Computed values

formula	symmetry	system	theory	shortest distance between the two Ge atoms [Å]
monoclinic B9GeAl2Sb12	Cm	widely separated impurity pair	DFT-PBEsol	6.479